DFT results

Task: estimate the DFT (PBE) result for CuSe (space group Cmcm).
Answer: average DOS within approximately ±0.4 eV of the Fermi level 0.379 states/eV per atom and relative energy E_rel (reference: P63/mmc structure) -6.37 meV/atom

Task: estimate the r2SCAN meta-GGA result for HfNbP₂ (space group P6̄m2).
Answer: average DOS within approximately ±0.4 eV of the Fermi level 0.406 states/eV per atom

Task: estimate the DFT (PBE) result for TaCrAl₁₀ (space group P312) (remark: doubtful).
Answer: average DOS within approximately ±0.4 eV of the Fermi level 0.360 states/eV per atom

Q: What does DFT (PBEsol) give for Co₅Pd₂SiGe₃ (space group P6̄m2) (under 6 GPa)?
A: The average DOS within approximately ±0.4 eV of the Fermi level is 0.867 states/eV per atom, the degree of spin polarisation around E_F is -33.22 % and the largest local magnetic moment (spin contribution) is 1.169 μ_B.